First-principles data

| crystal | space group | theory | result |
|---|---|---|---|
| hexagonal TiFeGe | P6_3/mmc | WC | D(E) averaged from about 0.2 eV below to about 0.2 eV above EF 0.918 states/eV per atom |
| FeCoGa | P63/mmc | MACE-MPA-0 (machine-learned potential) | lowest zone-center optical phonon frequency (negative if imaginary) -113.9 cm^-1 |